Relaxed structures from a DFT study of Al substituting for Hf at the (-111) twin boundary in monoclinic HfO2

They can include metastable forms and reference structures, such as a clean host or a free molecule. Learned potentials proposed many of the starting structures, and made any amorphous part.

A periodic cell (120 Hf and 240 O atoms), relaxed in r2SCAN:
360
Lattice="10.2331 -6.5272 0 9.9524 6.5272 0 3.0351 1.2752 31.4417" pbc="T T T"
O 1.64 0.701 0.055
O 8.368 0.701 0.054
O 15.097 0.701 0.054
O 10.013 -2.737 0.278
O 6.51 3.791 0.278
O 13.239 3.791 0.278
Hf 9.937 -4.947 0.539
O 6.258 -0.582 0.483
O 12.987 -0.582 0.482
Hf 6.432 1.58 0.538
Hf 13.162 1.58 0.538
O 9.482 5.946 0.484
Hf 8.265 -1.388 0.748
Hf 14.995 -1.388 0.748
Hf 11.49 5.139 0.749
O 6.973 -2.946 1.246
O 13.703 -2.946 1.246
Hf 5.053 -2.074 1.161
Hf 11.782 -2.075 1.158
O 10.198 3.581 1.247
Hf 8.277 4.453 1.159
Hf 3.254 1.538 1.264
Hf 9.983 1.538 1.263
Hf 16.711 1.539 1.264
O 3.464 -0.623 1.6
O 10.193 -0.623 1.598
O 16.922 -0.623 1.599
O 11.502 -4.095 1.849
O 7.997 2.432 1.848
O 14.726 2.432 1.849
O 8.72 -4.906 2.165
O 5.216 1.619 2.164
O 11.945 1.619 2.163
O 7.987 -0.939 2.809
O 14.716 -0.938 2.808
O 11.211 5.589 2.811
O 5.209 -1.77 3.197
O 11.938 -1.771 3.195
O 8.433 4.756 3.196
O 3.016 1.329 3.435
O 9.745 1.33 3.434
O 16.473 1.329 3.435
Hf 3.193 -0.857 3.726
Hf 9.922 -0.858 3.723
Hf 16.652 -0.857 3.725
O 9.767 -2.898 3.845
O 6.261 3.629 3.843
O 12.99 3.629 3.844
Hf 11.715 -3.815 3.997
Hf 8.21 2.711 3.996
Hf 14.94 2.711 3.998
Hf 8.472 -4.458 4.168
Hf 4.968 2.07 4.167
Hf 11.697 2.07 4.165
O 10.42 -5.343 4.339
O 6.914 1.183 4.339
O 13.644 1.183 4.34
Hf 6.728 -0.849 4.423
Hf 13.458 -0.85 4.42
Hf 9.952 5.679 4.424
O 6.958 -3.041 4.734
O 13.686 -3.041 4.733
O 10.182 3.486 4.732
O 4.735 0.045 4.933
O 11.465 0.044 4.928
O 18.193 0.045 4.93
O 8.65 -0.746 5.314
O 15.379 -0.748 5.315
O 11.874 5.782 5.318
O 11.507 -3.36 5.988
O 8.001 3.168 5.985
O 14.73 3.17 5.988
O 8.703 -4.179 6.357
O 5.197 2.347 6.356
O 11.928 2.346 6.354
O 6.478 -1.073 6.572
O 13.208 -1.074 6.569
O 9.702 5.455 6.572
Hf 6.715 -3.267 6.884
Hf 13.443 -3.267 6.883
Hf 9.941 3.26 6.878
O 3.02 1.225 6.997
O 9.75 1.225 6.992
O 16.477 1.225 6.989
Hf 4.965 0.334 7.136
Hf 11.699 0.333 7.127
Hf 18.424 0.336 7.139
Hf 1.722 -0.328 7.324
Hf 8.451 -0.328 7.319
Hf 15.18 -0.328 7.32
O 10.399 -1.219 7.446
O 3.67 -1.221 7.453
O 17.128 -1.22 7.452
Hf 10.211 -3.254 7.57
Hf 6.704 3.273 7.568
Hf 13.435 3.271 7.571
O 10.448 -5.447 7.882
O 6.939 1.079 7.878
O 13.675 1.079 7.878
O 8.224 -2.341 8.091
O 14.952 -2.342 8.09
O 11.448 4.184 8.09
O 12.149 -3.16 8.465
O 8.645 3.365 8.457
O 15.373 3.361 8.466
O 4.762 0.756 9.139
O 11.502 0.753 9.123
O 18.217 0.763 9.131
O 1.96 -0.04 9.517
O 8.685 -0.042 9.507
O 15.416 -0.041 9.512
O 9.967 -3.481 9.714
O 13.191 3.048 9.715
O 6.466 3.05 9.714
Hf 6.685 0.847 10.023
Hf 13.436 0.855 10.035
Hf 20.157 0.865 10.034
O 6.504 -1.182 10.112
O 13.239 -1.18 10.124
O 9.733 5.353 10.105
Hf 8.452 -2.064 10.278
Hf 15.183 -2.064 10.282
Hf 11.679 4.462 10.279
Hf 8.437 3.826 10.446
Hf 11.941 -2.726 10.466
Hf 15.159 3.803 10.466
O 13.898 -3.625 10.605
O 10.383 2.902 10.598
O 17.116 2.909 10.611
Hf 3.476 0.871 10.744
Hf 10.228 0.86 10.707
Hf 16.932 0.872 10.733
O 10.412 -1.327 11.01
O 17.138 -1.318 11.018
O 13.635 5.209 11.015
O 8.214 1.773 11.244
O 11.718 -4.747 11.265
O 14.937 1.78 11.265
O 5.438 0.942 11.644
O 12.152 0.938 11.621
O 18.871 0.938 11.616
O 8.212 -1.576 12.271
O 14.953 -1.612 12.28
O 11.441 4.903 12.275
O 12.159 -2.422 12.614
O 8.662 4.103 12.591
O 15.373 4.104 12.613
O 9.966 0.626 12.842
O 3.234 0.635 12.874
O 16.678 0.633 12.874
O 9.949 -3.565 13.165
Hf 10.173 -1.534 13.173
Hf 16.906 -1.524 13.183
O 6.471 2.959 13.201
O 13.16 2.96 13.175
Hf 13.4 5.003 13.174
Hf 8.387 2.078 13.275
Hf 11.884 -4.416 13.411
Hf 15.098 2.113 13.406
Hf 18.63 1.39 13.642
Hf 5.18 1.406 13.676
Hf 11.893 1.397 13.66
Hf 6.997 -1.578 13.886
Hf 13.72 -1.567 13.884
O 20.602 0.549 13.863
O 13.854 0.556 13.893
Hf 10.221 4.965 13.888
O 7.189 0.597 13.983
O 13.771 -3.75 14.113
O 16.982 2.786 14.099
O 10.15 2.737 14.17
O 5.074 -0.711 14.416
O 11.766 -0.726 14.426
O 18.515 -0.708 14.395
O 12.134 5.231 14.744
O 8.896 -1.33 14.758
O 15.618 -1.316 14.767
O 11.619 -3.686 15.504
O 12.058 2.206 15.545
O 18.799 2.18 15.539
O 14.842 2.86 15.503
O 5.358 2.21 15.571
O 8.092 3.287 15.807
O 6.892 -1.95 16.093
O 13.609 -1.934 16.091
O 10.201 4.599 16.093
O 16.993 0.342 16.231
O 3.546 0.382 16.215
O 10.255 0.383 16.231
Hf 13.647 -4.089 16.342
Hf 16.88 2.406 16.332
Hf 10.119 2.465 16.374
Hf 18.475 -1.134 16.539
Hf 5.058 -0.995 16.575
Hf 11.764 -0.992 16.575
Hf 8.45 -0.555 16.734
Hf 11.678 5.989 16.742
Hf 15.175 -0.538 16.753
Hf 10.189 -4.17 16.993
O 19.935 0.313 16.951
O 6.465 0.351 17.017
O 13.185 0.358 17.014
Hf 13.415 2.41 16.989
Hf 6.669 2.432 17.051
O 9.948 -1.975 17.262
O 16.606 -1.942 17.344
O 13.182 4.562 17.268
O 12.105 -5.005 17.596
O 8.571 1.504 17.559
O 15.32 1.522 17.587
O 18.101 2.525 17.949
O 4.626 2.551 17.975
O 11.367 2.557 17.957
O 12.102 -1.714 18.503
O 8.587 4.822 18.512
O 15.328 4.816 18.506
O 8.184 -0.878 18.857
O 14.886 -0.843 18.89
O 11.409 5.657 18.863
O 10.364 -3.935 19.175
O 6.861 2.601 19.203
O 13.584 2.6 19.174
Hf 10.15 -1.768 19.444
Hf 16.865 -1.737 19.48
O 3.627 0.296 19.5
O 10.352 0.296 19.482
O 17.072 0.304 19.518
Hf 13.373 4.766 19.452
Hf 11.887 -5.346 19.702
Hf 8.382 1.173 19.696
Hf 15.099 1.189 19.705
Hf 4.884 1.862 19.899
Hf 11.615 1.862 19.888
Hf 18.345 1.861 19.887
O 13.156 -3.803 20.122
Hf 6.653 -1.768 20.116
Hf 13.373 -1.764 20.121
O 9.652 2.721 20.096
O 16.386 2.727 20.106
Hf 9.872 4.761 20.114
O 6.414 0.412 20.42
O 13.132 0.425 20.431
O 19.871 0.415 20.421
O 8.629 -2.647 20.663
O 15.349 -2.641 20.672
O 11.848 3.88 20.665
O 11.427 -1.817 21.02
O 7.935 4.709 21.031
O 14.657 4.704 21.021
O 8.595 0.688 21.682
O 15.318 0.692 21.692
O 11.819 7.21 21.69
O 4.663 1.551 22.064
O 11.385 1.554 22.061
O 18.12 1.55 22.063
O 6.88 -1.554 22.275
O 13.602 -1.551 22.28
O 10.105 4.974 22.277
Hf 6.647 0.635 22.58
Hf 13.371 0.638 22.584
Hf 20.103 0.633 22.581
O 10.345 -3.85 22.661
O 6.838 2.678 22.665
O 13.566 2.68 22.664
Hf 8.389 -2.96 22.849
Hf 15.115 -2.957 22.853
Hf 11.611 3.57 22.85
Hf 11.637 -2.304 23.014
Hf 8.136 4.222 23.02
Hf 14.863 4.223 23.015
O 9.684 -1.414 23.194
O 16.411 -1.413 23.196
O 12.91 5.113 23.197
Hf 3.15 0.628 23.28
Hf 9.879 0.629 23.278
Hf 16.607 0.63 23.279
O 13.146 -3.71 23.582
O 9.641 2.816 23.583
O 16.371 2.817 23.581
O 5.136 -0.287 23.793
O 11.86 -0.284 23.794
O 18.592 -0.287 23.795
O 7.931 0.569 24.166
O 14.658 0.572 24.171
O 21.387 0.571 24.17
O 15.319 -3.434 24.84
O 11.815 3.091 24.838
O 18.544 3.092 24.836
O 11.4 -2.611 25.194
O 7.895 3.916 25.197
O 14.624 3.916 25.195
O 3.386 0.849 25.43
O 10.113 0.849 25.429
O 16.842 0.849 25.429
Hf 16.605 3.032 25.749
Hf 13.38 -3.495 25.75
O 6.866 -1.457 25.764
O 13.593 -1.457 25.765
Hf 9.876 3.032 25.751
O 10.089 5.07 25.765
Hf 11.634 -0.591 25.969
Hf 18.363 -0.591 25.969
Hf 14.859 5.935 25.968
Hf 8.143 0.092 26.159
Hf 14.871 0.092 26.16
Hf 11.367 6.619 26.16
O 6.175 0.97 26.341
O 12.902 0.97 26.343
O 19.631 0.97 26.343
Hf 9.884 -3.51 26.407
Hf 6.379 3.018 26.409
Hf 13.108 3.018 26.408
O 9.658 -1.322 26.678
O 16.386 -1.322 26.679
O 12.882 5.204 26.678
O 11.857 -4.405 26.98
O 8.352 2.122 26.981
O 15.081 2.122 26.98
O 14.651 -3.559 27.359
O 11.147 2.969 27.359
O 17.876 2.968 27.357
O 11.879 -1.255 27.905
O 18.608 -1.255 27.906
O 15.103 5.273 27.905
O 7.928 -0.223 28.298
O 14.656 -0.223 28.299
O 11.152 6.304 28.299
O 10.124 -3.3 28.538
O 6.619 3.227 28.54
O 13.348 3.227 28.539
Hf 9.842 -1.114 28.84
Hf 16.57 -1.114 28.841
Hf 13.066 5.413 28.841
O 3.318 0.954 28.931
O 10.046 0.954 28.931
O 16.775 0.954 28.93
Hf 8.057 1.816 29.127
Hf 14.785 1.816 29.127
Hf 21.514 1.816 29.127
Hf 4.755 2.408 29.338
Hf 11.484 2.408 29.338
Hf 18.212 2.408 29.337
Hf 13.107 -1.158 29.504
Hf 9.603 5.37 29.504
Hf 16.331 5.37 29.504
O 6.227 0.915 29.656
O 12.955 0.915 29.657
O 19.684 0.916 29.656
O 13.03 -3.316 29.789
O 9.526 3.211 29.789
O 16.254 3.211 29.788
O 8.403 -1.97 30.088
O 15.131 -1.969 30.091
O 11.627 4.557 30.09
O 11.157 -0.955 30.329
O 17.886 -0.955 30.329
O 14.381 5.572 30.33
O 7.56 2.603 31.138
O 14.288 2.603 31.137
O 21.017 2.602 31.138

A periodic cell (1 Al, 119 Hf and 240 O atoms, charge -1), relaxed in r2SCAN:
360
Lattice="10.2331 -6.5272 0 9.9524 6.5272 0 3.0351 1.2752 31.4417" pbc="T T T"
O 1.603 0.702 0.03
O 8.33 0.704 0.029
O 15.059 0.706 0.029
O 9.966 -2.736 0.255
O 6.466 3.792 0.256
O 13.194 3.791 0.256
Hf 9.901 -4.944 0.506
O 6.224 -0.578 0.469
O 12.953 -0.578 0.467
Hf 6.395 1.581 0.505
Hf 13.125 1.585 0.506
O 9.448 5.948 0.467
Hf 8.23 -1.387 0.717
Hf 14.958 -1.385 0.721
Hf 11.455 5.14 0.719
Hf 5.019 -2.078 1.121
Hf 11.746 -2.079 1.118
Hf 8.244 4.449 1.122
O 6.939 -2.947 1.218
O 13.668 -2.946 1.221
Hf 3.221 1.538 1.234
Hf 9.947 1.538 1.235
Hf 16.677 1.538 1.236
O 10.164 3.58 1.219
O 3.435 -0.622 1.571
O 10.163 -0.622 1.57
O 16.891 -0.622 1.572
O 11.467 -4.095 1.821
O 7.964 2.432 1.822
O 14.692 2.432 1.823
O 8.688 -4.902 2.136
O 5.183 1.625 2.136
O 11.911 1.625 2.136
O 7.962 -0.946 2.784
O 14.69 -0.944 2.786
O 11.186 5.582 2.785
O 5.182 -1.773 3.166
O 11.91 -1.773 3.164
O 8.406 4.754 3.166
O 2.987 1.327 3.408
O 9.715 1.327 3.408
O 16.444 1.327 3.409
Hf 3.169 -0.859 3.695
Hf 9.897 -0.86 3.694
Hf 16.626 -0.86 3.696
O 9.741 -2.899 3.824
O 6.236 3.628 3.823
O 12.964 3.628 3.824
Hf 11.69 -3.816 3.967
Hf 8.185 2.711 3.967
Hf 14.914 2.712 3.968
Hf 8.447 -4.461 4.138
Hf 4.942 2.066 4.137
Hf 11.671 2.066 4.137
O 10.393 -5.346 4.306
O 6.888 1.181 4.306
O 13.617 1.181 4.307
Hf 6.704 -0.852 4.394
Hf 13.432 -0.852 4.394
Hf 9.929 5.675 4.394
O 6.936 -3.043 4.706
O 13.664 -3.043 4.706
O 10.159 3.483 4.705
O 4.712 0.042 4.903
O 11.44 0.041 4.902
O 18.169 0.042 4.903
O 8.627 -0.744 5.289
O 15.355 -0.744 5.289
O 11.851 5.784 5.289
O 11.487 -3.369 5.96
O 7.982 3.159 5.96
O 14.711 3.159 5.96
O 8.684 -4.186 6.329
O 5.179 2.342 6.329
O 11.907 2.341 6.328
O 6.458 -1.079 6.544
O 13.186 -1.079 6.544
O 9.682 5.448 6.544
Hf 6.697 -3.272 6.856
Hf 13.425 -3.272 6.856
Hf 9.921 3.255 6.854
O 3.004 1.22 6.975
O 9.732 1.22 6.972
O 16.461 1.22 6.973
Hf 4.951 0.33 7.107
Hf 11.679 0.33 7.104
Hf 18.408 0.329 7.106
Hf 1.706 -0.334 7.298
Hf 8.433 -0.334 7.297
Hf 15.162 -0.334 7.296
O 3.653 -1.226 7.419
O 10.381 -1.226 7.417
O 17.11 -1.226 7.418
Hf 10.192 -3.261 7.545
Hf 6.687 3.266 7.545
Hf 13.416 3.267 7.545
O 10.433 -5.453 7.85
O 13.657 1.075 7.849
O 6.927 1.074 7.851
O 8.208 -2.349 8.063
O 14.936 -2.348 8.063
O 11.432 4.179 8.062
O 12.131 -3.162 8.435
O 8.627 3.362 8.432
O 15.356 3.364 8.434
O 4.757 0.74 9.107
O 11.486 0.741 9.102
O 18.215 0.74 9.105
O 1.946 -0.047 9.49
O 8.674 -0.049 9.488
O 15.402 -0.047 9.489
O 9.956 -3.491 9.689
O 6.45 3.039 9.688
O 13.179 3.039 9.688
Hf 6.678 0.847 10.011
Hf 13.41 0.848 10.005
Hf 20.14 0.847 10.006
O 6.498 -1.187 10.088
O 13.225 -1.186 10.087
O 9.721 5.34 10.082
Hf 8.443 -2.072 10.264
Hf 15.169 -2.072 10.263
Hf 11.666 4.456 10.263
Hf 11.928 -2.718 10.436
Hf 8.424 3.81 10.432
Hf 15.153 3.81 10.436
O 13.878 -3.633 10.566
O 10.374 2.893 10.567
O 17.104 2.892 10.568
Hf 3.487 0.857 10.712
Hf 10.213 0.853 10.703
Hf 16.941 0.855 10.706
O 10.401 -1.333 10.983
O 17.125 -1.332 10.984
O 13.624 5.197 10.984
O 11.71 -4.762 11.236
O 8.204 1.767 11.231
O 14.932 1.767 11.232
O 5.421 0.945 11.612
O 12.148 0.939 11.601
O 18.879 0.933 11.605
O 8.204 -1.63 12.255
O 14.93 -1.633 12.258
O 11.427 4.903 12.253
O 12.156 -2.441 12.576
O 8.646 4.089 12.565
O 15.376 4.09 12.571
O 3.224 0.619 12.831
O 9.95 0.615 12.822
O 16.678 0.616 12.824
O 9.952 -3.591 13.164
Hf 10.161 -1.546 13.169
Hf 16.893 -1.542 13.16
O 6.45 2.943 13.183
O 13.169 2.944 13.163
Hf 13.393 4.987 13.16
Hf 11.875 -4.452 13.293
Hf 8.368 2.073 13.285
Hf 15.092 2.083 13.291
Hf 5.165 1.386 13.7
Hf 11.88 1.383 13.669
Hf 18.617 1.377 13.672
Hf 7.003 -1.584 13.898
Hf 13.717 -1.586 13.892
O 7.164 0.567 13.914
O 13.886 0.57 13.912
O 20.62 0.57 13.93
Hf 10.213 4.932 13.887
O 13.665 -3.796 14.145
O 10.147 2.736 14.129
O 16.889 2.73 14.127
O 5.059 -0.713 14.364
O 11.78 -0.706 14.365
O 18.511 -0.723 14.364
O 8.901 -1.345 14.723
O 15.624 -1.333 14.724
O 12.123 5.193 14.718
O 12.027 2.203 15.522
O 18.768 2.206 15.524
O 5.331 2.212 15.556
O 11.565 -3.308 15.733
O 14.79 3.189 15.702
O 8.078 3.155 15.776
O 6.937 -1.961 16.081
O 13.664 -1.956 16.078
O 10.158 4.573 16.064
O 3.518 0.344 16.205
O 10.214 0.344 16.213
O 16.976 0.328 16.212
Hf 16.823 2.409 16.347
Hf 13.626 -4.11 16.368
Hf 10.08 2.403 16.379
Hf 4.984 -1.156 16.518
Hf 18.445 -1.156 16.535
Hf 11.7 -1.149 16.522
Hf 11.633 5.973 16.736
Hf 15.143 -0.567 16.751
Hf 8.394 -0.542 16.813
O 6.429 0.299 16.907
O 13.151 0.301 16.91
O 19.875 0.305 16.927
Hf 10.135 -4.149 17.018
Hf 13.357 2.365 17.001
Hf 6.661 2.336 17.099
O 9.848 -1.975 17.32
O 16.588 -1.998 17.324
O 13.079 4.548 17.289
O 12.046 -5.037 17.546
O 15.271 1.48 17.542
O 8.572 1.491 17.68
O 11.342 2.521 17.935
O 18.049 2.504 17.935
O 4.621 2.504 17.969
O 12.04 -1.686 18.491
O 8.548 4.804 18.489
O 15.271 4.807 18.476
O 14.847 -0.874 18.865
O 8.11 -0.841 18.881
O 11.332 5.653 18.853
O 10.311 -3.939 19.166
O 13.546 2.571 19.153
O 6.869 2.472 19.26
Hf 13.321 4.761 19.434
Hf 16.825 -1.803 19.456
Hf 10.061 -1.713 19.451
O 3.538 0.281 19.494
O 10.262 0.329 19.508
O 17.025 0.265 19.511
Al 8.576 1.303 19.639
Hf 11.827 -5.354 19.688
Hf 15.071 1.173 19.692
Hf 4.855 1.814 19.903
Hf 11.57 1.853 19.872
Hf 18.286 1.851 19.872
O 9.627 2.729 20.038
O 13.099 -3.808 20.076
Hf 13.32 -1.781 20.094
Hf 6.612 -1.722 20.092
O 16.343 2.716 20.065
Hf 9.826 4.736 20.096
O 13.088 0.41 20.418
O 19.813 0.415 20.417
O 6.138 0.289 20.472
O 8.576 -2.656 20.65
O 15.303 -2.66 20.654
O 11.806 3.872 20.651
O 11.38 -1.815 21.005
O 14.583 4.614 21
O 7.888 4.693 21.012
O 8.482 0.773 21.502
O 15.264 0.704 21.681
O 21.993 0.702 21.679
O 18.061 1.548 22.05
O 11.332 1.559 22.032
O 4.582 1.589 22.07
O 6.827 -1.566 22.263
O 13.553 -1.554 22.257
O 10.057 4.978 22.262
Hf 6.577 0.654 22.474
Hf 13.309 0.635 22.558
Hf 20.045 0.635 22.556
O 10.286 -3.85 22.656
O 6.766 2.69 22.678
O 13.503 2.667 22.684
Hf 8.323 -2.96 22.815
Hf 15.055 -2.946 22.835
Hf 11.558 3.57 22.823
Hf 11.578 -2.299 22.981
Hf 8.076 4.221 22.987
Hf 14.809 4.225 22.976
O 9.618 -1.403 23.127
Hf 9.757 0.636 23.14
O 16.362 -1.403 23.175
O 12.852 5.118 23.171
Hf 3.095 0.633 23.261
Hf 16.552 0.632 23.26
O 9.583 2.819 23.55
O 13.082 -3.699 23.579
O 16.312 2.814 23.569
O 5.074 -0.285 23.755
O 11.795 -0.287 23.757
O 18.54 -0.286 23.782
O 7.881 0.547 24.081
O 14.604 0.561 24.153
O 21.333 0.571 24.155
O 15.254 -3.405 24.832
O 11.756 3.113 24.822
O 18.488 3.106 24.817
O 11.336 -2.599 25.175
O 7.845 3.918 25.18
O 14.572 3.921 25.182
O 3.335 0.858 25.412
O 10.045 0.859 25.363
O 16.79 0.857 25.414
Hf 13.318 -3.479 25.724
O 6.815 -1.45 25.73
O 13.53 -1.446 25.748
Hf 9.823 3.029 25.709
Hf 16.547 3.04 25.719
O 10.035 5.074 25.753
Hf 11.563 -0.569 25.91
Hf 18.312 -0.585 25.94
Hf 14.808 5.944 25.921
Hf 8.093 0.104 26.085
Hf 14.813 0.097 26.131
Hf 11.312 6.623 26.13
O 6.131 0.98 26.288
O 12.845 0.981 26.314
O 19.577 0.979 26.326
Hf 9.827 -3.499 26.377
Hf 6.324 3.027 26.378
Hf 13.053 3.027 26.379
O 9.603 -1.305 26.644
O 16.335 -1.313 26.659
O 12.831 5.214 26.657
O 11.803 -4.397 26.96
O 8.304 2.121 26.952
O 15.027 2.125 26.961
O 14.599 -3.552 27.343
O 11.093 2.97 27.336
O 17.821 2.984 27.338
O 11.821 -1.234 27.872
O 18.556 -1.245 27.887
O 15.056 5.289 27.873
O 7.881 -0.217 28.257
O 14.608 -0.219 28.28
O 11.106 6.31 28.28
O 10.073 -3.286 28.515
O 6.572 3.237 28.514
O 13.299 3.24 28.516
Hf 9.792 -1.1 28.801
Hf 16.523 -1.106 28.816
Hf 13.022 5.424 28.812
O 3.27 0.963 28.915
O 9.998 0.963 28.913
O 16.728 0.961 28.911
Hf 8.013 1.818 29.081
Hf 14.739 1.822 29.092
Hf 21.466 1.824 29.091
Hf 4.71 2.418 29.308
Hf 11.438 2.419 29.305
Hf 18.165 2.419 29.305
Hf 13.05 -1.149 29.465
Hf 9.555 5.378 29.475
Hf 16.288 5.38 29.463
O 6.184 0.924 29.624
O 12.907 0.925 29.626
O 19.636 0.926 29.627
O 12.986 -3.306 29.761
O 9.482 3.22 29.761
O 16.211 3.221 29.762
O 15.089 -1.956 30.082
O 8.358 -1.947 30.074
O 11.585 4.573 30.079
O 11.109 -0.947 30.3
O 17.842 -0.947 30.307
O 14.342 5.58 30.301
O 7.522 2.6 31.111
O 14.251 2.601 31.112
O 20.979 2.601 31.112
